Computed values

Crystal  Functional  Remark  Calculated insulator gap [eV]
amorphous Ga0.9Sr0.1O1.45 on GaN  dielectric-dependent PBE0  a learned potential made the glass  4.886
amorphous Al0.8Ba0.2O1.4 on 4H-SiC  dielectric-dependent PBE0  a learned potential made the glass  6.930
a-Sm0.7Mg0.3O1.35 gate dielectric on GaN  dielectric-dependent PBE0  a learned potential made the glass; 4f levels left out  5.322
a-HfTiO4 gate dielectric on GaP  dielectric-dependent PBE0  a learned potential made the glass; this method failed its lab check  5.129